DFT results

Ca3Th2ZrP6 [C2/m] | r2SCAN shifted to the HSE06 gap | refractive index extrapolated to infinite wavelength 3.58 | high-frequency relative permittivity 12.8 | real part of the complex refractive index at 589 nm 3.81 | Δn(λ → ∞) 0.313 | double refraction for 589 nm light 0.850 | absorption threshold for vertical transitions at α = 1 μm⁻¹ 1.08 eV
RhNb3(PO4)6 [R3] | r2SCAN shifted to the HSE06 gap | refractive index extrapolated to infinite wavelength 1.83 | high-frequency relative permittivity 3.35 | real part of the complex refractive index at 589 nm 1.89 | Δn(λ → ∞) 0.007 | double refraction for 589 nm light 0.008 | Abbe number Vd 18
BaGeOF4 [Pbcm] | r2SCAN shifted to the HSE06 gap | refractive index extrapolated to infinite wavelength 1.58 | high-frequency relative permittivity 2.50 | real part of the complex refractive index at 589 nm 1.59 | Δn(λ → ∞) 0.011 | double refraction for 589 nm light 0.012 | Abbe number Vd 84
C4H7NO4 [C2/c] | r2SCAN+rVV10 shifted to the HSE06 gap | refractive index extrapolated to infinite wavelength 1.61 | high-frequency relative permittivity 2.60 | real part of the complex refractive index at 589 nm 1.63 | Δn(λ → ∞) 0.095 | double refraction for 589 nm light 0.100 | Abbe number Vd 64
InGeF5 [Immm] | r2SCAN shifted to the HSE06 gap | refractive index extrapolated to infinite wavelength 1.60 | high-frequency relative permittivity 2.56 | real part of the complex refractive index at 589 nm 1.63 | Δn(λ → ∞) 0.044 | double refraction for 589 nm light 0.042 | Abbe number Vd 31
CoTeBr [R3m] | r2SCAN+rVV10 shifted to the HSE06 gap | refractive index extrapolated to infinite wavelength 2.92 | high-frequency relative permittivity 8.51 | real part of the complex refractive index at 589 nm 3.33 | Δn(λ → ∞) 0.510 | double refraction for 589 nm light 0.673 | absorption threshold for vertical transitions at α = 1 μm⁻¹ 2.56 eV
Ti3SBr4Cl3 [P3] | r2SCAN+U+rVV10 shifted to the HSE06 gap | refractive index extrapolated to infinite wavelength 2.17 | high-frequency relative permittivity 4.70 | real part of the complex refractive index at 589 nm 2.37 | Δn(λ → ∞) 0.176 | double refraction for 589 nm light 0.336 | absorption threshold for vertical transitions at α = 1 μm⁻¹ 2.42 eV
SrInPuCl6 [P-31c] | r2SCAN+rVV10 shifted to the HSE06 gap | refractive index extrapolated to infinite wavelength 1.72 | high-frequency relative permittivity 2.95 | real part of the complex refractive index at 589 nm 1.75 | Δn(λ → ∞) 0.035 | double refraction for 589 nm light 0.037 | Abbe number Vd 35